Calculated properties

Q: What does SevenNet-0 (machine-learned potential) give for CoGe<sub>4</sub> (P3<sub>1</sub>21, No. 152)?
A: The VRH shear modulus G is 21.10 GPa, the VRH Young's modulus is 58.72 GPa, the C<sub>11</sub> is 112.8 GPa, the C<sub>12</sub> is 72.44 GPa, the C<sub>13</sub> is 79.19 GPa and the C<sub>33</sub> is 130.6 GPa.

Q: What does SevenNet-0 (machine-learned potential) give for K4AuH3 (Fmmm)?
A: The VRH shear modulus G is 5.91 GPa, the VRH Young's modulus is 15.36 GPa, the Poisson's ratio (Hill) is 0.300, the polycrystalline longitudinal elastic wave velocity v<sub>l</sub> is 2.755 km/s, the transverse sound velocity v<sub>t</sub> of the polycrystalline aggregate is 1.472 km/s and the Debye temperature Θ<sub>D</sub> from the average sound velocity is 162.9 K.

Task: estimate the MACE-MPA-0 (machine-learned potential) result for Hf4GaC3 (P63/mmc).
Answer: VRH shear modulus G 122.8 GPa, VRH Young's modulus 299.6 GPa, C<sub>11</sub> 395.7 GPa, C<sub>12</sub> 115.4 GPa, C<sub>13</sub> 96.29 GPa and C<sub>33</sub> 243.4 GPa

Task: estimate the MACE-MPA-0 (machine-learned potential) result for FeCoNi<sub>14</sub> (Amm2, No. 38).
Answer: VRH shear modulus G 93.81 GPa, VRH Young's modulus 244.6 GPa, Poisson's ratio (Hill) 0.303, polycrystalline longitudinal elastic wave velocity v<sub>l</sub> 6.123 km/s, transverse sound velocity v<sub>t</sub> of the polycrystalline aggregate 3.252 km/s and Debye temperature Θ<sub>D</sub> from the average sound velocity 487.1 K

Task: estimate the MACE-MPA-0 (machine-learned potential) result for RuRhNi<sub>2</sub>Cu<sub>8</sub> (I4/mmm, No. 139).
Answer: VRH shear modulus G 57.81 GPa, VRH Young's modulus 154.1 GPa, C<sub>11</sub> 209.3 GPa, C<sub>12</sub> 133.3 GPa, C<sub>13</sub> 135.0 GPa and C<sub>33</sub> 169.0 GPa

Task: estimate the PET-OMat-S (machine-learned potential) result for WPtNi<sub>6</sub> (P4/mmm, No. 123).
Answer: VRH shear modulus G 89.32 GPa, VRH Young's modulus 235.3 GPa, C<sub>11</sub> 290.9 GPa, C<sub>12</sub> 174.9 GPa, C<sub>13</sub> 177.2 GPa and C<sub>33</sub> 292.4 GPa

Task: estimate the DFT-PBEsol result for ZnY<sub>2</sub>SnN<sub>4</sub> (I-42m, No. 121).
Answer: VRH shear modulus G 31.00 GPa, VRH Young's modulus 85.76 GPa, C<sub>11</sub> 149.3 GPa, C<sub>12</sub> 114.0 GPa and C<sub>13</sub> 108.4 GPa

Q: What does PET-OMat-S (machine-learned potential) give for VMo5 (Cmmm)?
A: The VRH shear modulus G is 102.8 GPa, the VRH Young's modulus is 270.0 GPa, the Poisson's ratio (Hill) is 0.313, the polycrystalline longitudinal elastic wave velocity v<sub>l</sub> is 6.287 km/s, the transverse sound velocity v<sub>t</sub> of the polycrystalline aggregate is 3.280 km/s and the Debye temperature Θ<sub>D</sub> from the average sound velocity is 439.5 K.

Q: What does rVV10 give for C2H6IN (Pbca)?
A: The VRH shear modulus G is 2.95 GPa, the VRH Young's modulus is 7.91 GPa and the Poisson's ratio (Hill) is 0.341.

Q: What does PET-OMat-S (machine-learned potential) give for rosiaite-type NiSb2O6 (P-31m)?
A: The VRH shear modulus G is 61.25 GPa, the VRH Young's modulus is 157.9 GPa, the C<sub>11</sub> is 275.3 GPa, the C<sub>12</sub> is 131.8 GPa, the C<sub>13</sub> is 59.61 GPa and the C<sub>33</sub> is 151.6 GPa.

Q: What does PET-OMat-S (machine-learned potential) give for ZrTi<sub>6</sub>C<sub>2</sub>N<sub>5</sub> (Cm, No. 8)?
A: The VRH shear modulus G is 165.3 GPa, the VRH Young's modulus is 406.7 GPa, the Poisson's ratio (Hill) is 0.230, the polycrystalline longitudinal elastic wave velocity v<sub>l</sub> is 9.270 km/s, the transverse sound velocity v<sub>t</sub> of the polycrystalline aggregate is 5.489 km/s and the Debye temperature Θ<sub>D</sub> from the average sound velocity is 834.2 K.

Q: What does DFT-r2SCAN give for InTlCl<sub>6</sub> (R-3, No. 148)?
A: The VRH shear modulus G is 16.17 GPa, the VRH Young's modulus is 40.71 GPa, the C<sub>11</sub> is 44.46 GPa, the C<sub>12</sub> is 13.00 GPa and the C<sub>13</sub> is 21.49 GPa.